{"compound": "Ru replacing Sc at the coincidence heterointerface of Al3Sc(111) and the N-terminated (111) face of TiN", "system": "one solute atom per 0.87 nm², matched at 1:4 surface cells, rotated by 0°, TiN strained by -3.4% and -3.4%", "method": "RPBE", "remark": "the same calculation in r2SCAN missed its lab check; an idealized interface, with no sites tried inside the TiN; the conductor would break within itself first", "Rice-Wang change in cleavage work per impurity atom (negative when embrittling), impurity left on the Al3Sc side of the cleaved interface [eV]": -0.60}
{"compound": "Q³ α-cristobalite SiO2(101) surface (4.9 SiOH nm⁻²)", "system": "band of the antisymmetric Si-O stretch of O bonded to C and Si (mixed with the O-C stretch of CH3 bonded to O; 2 modes per cell) at the reacting site after the step O-H* + Si(nPr)(OMe)3 → O-Si(OMe)3* + C3H8, 1.6 nm² cell", "method": "r2SCAN+rVV10", "remark": "not checked against measurements; the product may have lower forms", "integrated IR absorption intensity per cell, polarised along the surface normal [km/mol]": 28}
{"compound": "Si32P4O74 model of phosphosilicate glass with one phosphorus atom per eight silicon atoms", "system": "reaction P-O + HBr → P-Br + H-O of one molecule with one P-O bond, at one 1.56 Å bond picked as typical, with the attacked P bonded to 4 O, and the leaving O to 1 P and 1 Si at an angle of 127° to the bond", "method": "transition-state theory on r2SCAN+rVV10", "remark": "not checked against measurements; the glass is a bond-switching model; other bonds change too; the highest of 2 saddles; a higher saddle may lie on the way; no tunnelling or back reaction", "log10 prefactor (s⁻¹, incl. ZPE term, 25 °C)": 11.1, "decadic logarithm of the rate coefficient in s⁻¹ for a molecule in the site neighbouring the bond at 400 °C": -7.9, "log10 of the number of reactions per bond per second at 400 °C when equilibrated with the gas at 1 bar": -13.2, "log10 prefactor (s⁻¹, incl. ZPE term, 400 °C)": 11.3, "decadic logarithm of the rate coefficient in s⁻¹ for a molecule in the site neighbouring the bond at 900 °C": 0.3, "log10 of the number of reactions per bond per second at 900 °C when equilibrated with the gas at 1 bar": -5.3}
{"compound": "non-crystalline In-Ga oxide of metal composition In:Ga = 1:5", "system": "In atom (bonded to 6 O; 2.61 Å from the defect) at interstitial H (charge +1; as a hydroxyl; nearest metals Ga at 2.3 Å, In at 2.6 Å, Ga at 2.7 Å, In at 2.9 Å and In at 2.9 Å)", "method": "r²SCAN", "remark": "not checked against measurements; a learned potential made the glass; without the cell's charged background, about 0.2 eV higher per unit of positive charge; with the core hole its sign may differ", "initial-state ΔBE(In 1s) vs. the In mean in the defect-free film [eV]": 0.35, "defect-induced initial-state shift in the In 1s binding energy of the same atom [eV]": 0.09}
{"compound": "dissociation step [Ru(CH3N5)2(OH)2(H2O)2]⁺ = [Ru(CH2N5)(CH3N5)(OH)2(H2O)2] + H⁺ (aqueous)", "system": "ligand, in any protonation state: 5-aminotetrazolate", "method": "r2SCAN-D4/SMD//B3LYP-D4 with 12 explicit outer waters", "remark": "the same calculation in ωB97M-V/SMD missed its lab check; the method's mean absolute error on like measurements is 2.6 log units", "acid dissociation exponent at 25 °C": 0.9}
{"compound": "F-43m GaSb containing 5.5×10²⁰ cm⁻³ of Be_Ga defects (3.12% of Ga sites)", "system": "periodic array of neutral dopants, at the undoped r2SCAN+rVV10 lattice, no spin-orbit coupling", "method": "TASK on r2SCAN geometries", "remark": "not checked against measurements", "undoped-host L-valley offset EL − Ec [eV]": 0.225, "doping-induced shift of the L valley relative to the conduction band edge [eV]": -0.043, "undoped-host conduction valley offset from the CBM at 0.81 along Γ→X [eV]": 0.684, "Δ-valley shift with respect to the CB edge due to doping (valley at 0.81 of Γ→X) [eV]": -0.061}
{"compound": "cubic Y2O3", "space_group": "Ia-3", "system": "Al on Y's site next to a vacancy of O, charge -2, on the Y site with 6 O at 2.25 to 2.33 Å, atom: O with 1 Al at 1.83 Å and 3 Y at 2.28 to 2.39 Å, 1.8 Å from the defect", "method": "HSE06 ΔSCF on r2SCAN geometries", "remark": "such values missed their lab check", "EB(O 1s) − EB(O 1s, perfect crystal) [eV]": -0.35}
{"compound": "F⁻ attack on a Si(OH)F2-OSiH3 cluster representing SiO2 with Si–O bond rupture in aqueous medium", "system": "4 further explicit waters, etchant at 1 mol/L, an alternative to the lowest path found, associative path", "method": "LC-ωPBE-D3(BJ)/SMD//B3LYP-D4", "remark": "this method missed its lab check; the vibrations don't confirm a saddle", "Gibbs free energy barrier at 25 °C (largest rise from the reactants or any preceding minimum) [kJ/mol]": 60.2}
{"compound": "gas-phase dissociative ionization e⁻ + Bi(NMe2) → Bi + NMe2⁺ (rearranged) + 2 e⁻", "method": "PBE0-D3(BJ)//ωB97X-D3(BJ)", "remark": "not checked against measurements; a ground state's spin is unsure", "reaction threshold energy from thermochemistry at 0 K [eV]": 7.43}
{"compound": "gaseous GeOF", "system": "name: fluorooxogermanium", "method": "binary-encounter-Bethe (BEB) theory on G0W0 levels//ωB97X-D3(BJ)", "remark": "not checked against measurements", "total cross section for ionization by electron impact at 12 eV [Å²]": 0.0397, "total cross section for ionization by electron impact at 15 eV [Å²]": 0.511, "total cross section for ionization by electron impact at 20 eV [Å²]": 1.67, "total cross section for ionization by electron impact at 30 eV [Å²]": 3.45, "total cross section for ionization by electron impact at 50 eV [Å²]": 5.13, "total cross section for ionization by electron impact at 70 eV [Å²]": 5.67}
{"compound": "Mo(C6H6)2* → Mo(C6H6)* + C6H6* on tetragonal MoSi2(112) (Si-terminated) with 3.6 N(CH3)2/nm² preadsorbed", "system": "1.65 nm² cell", "method": "rev-vdW-DF2", "remark": "this method missed its lab check on clean surfaces' barriers; the barrier may be too high, as the path starts above the reactants' lowest state; only an estimate, as no saddle converged", "activation barrier relative to the adsorbed reactant [eV]": 2.27, "transition-state energy relative to the gas-phase reactant [eV]": 1.56}
{"compound": "hydroxylated monoclinic HfO2(-111), with 2.3 terminal OH and 2.3 bridging OH per nm²", "system": "band of the Hf-O stretch of OH bonded to Hf (mixed with the torsion of OH bonded to Hf; one mode per cell) at the reacting site before the step O-H* + AlEt3 → O-AlEt2* + C2H6, 1.3 nm² cell", "method": "rev-vdW-DF2", "remark": "such values missed their lab check in r2SCAN+rVV10", "harmonic vibrational wavenumber ν̃ [1/cm]": 526}
{"compound": "Si DB with Si_2O backbonding near the HfSiO4/Si(001) interface", "system": "0.7 Å into the Si from interface 1, the upper (001) face of Si against HfSiO4, total charge 0, reaction: Si-H + HCl → Si-Cl + H2", "method": "HISS + transition-state theory with a kT/h prefactor", "remark": "one path at one site in one model; the products have a lower arrangement; not checked against measurements", "log10 of the ZPE-corrected reverse rate constant in s⁻¹ at 125 °C": -7.3, "log10 of the ZPE-corrected reverse rate constant in s⁻¹ at 400 °C": 1.2}
{"compound": "TaSi2", "space_group": "P6222", "system": "B trapped at a vacancy of Ta, B next to 4 Si, including the vacancy's formation, B taken from α-rhombohedral B, removed Ta referred to the pure element", "method": "RPBE on rescaled r2SCAN geometries", "remark": "not checked against measurements", "solution energy without ZPE correction [eV]": 4.00}
{"compound": "aluminum antimonide (AlSb)", "space_group": "F-43m, no. 216", "system": "(100)-oriented surface, 18.5 Å slab, relaxed in the 1×1 cell, cut between atomic planes 1.54 Å apart, with Al outermost on one side and Sb on the other, on the side cut with Sb outermost, for the Al atom 1.54 Å below the outermost atom", "method": "r²SCAN", "remark": "the clean faces are a reconstruction, which may need heat to form; may depend on the slab's thickness", "out-of-plane displacement Δz from the bulk site (positive outward) [Å]": 0.02, "in-plane shift Δr∥ from the bulk lattice site [Å]": 0.00, "q_Bader [e]": 1.66, "shortest Al-Sb interatomic distance [Å]": 2.67}
{"compound": "oxygen ingress at the Al/Ir-terminated (110) face of IrAl", "system": "the most weakly bound atom of an adsorbed layer of 5.9 O atoms/nm² (3 per cell), with the others left on the surface, from its most stable site on the surface to that up to 2.15 Å deep", "method": "rev-vdW-DF2", "remark": "not checked against measurements; the saddle leads to a state with another adatom moved", "ZPE-uncorrected overall barrier [eV]": 2.67}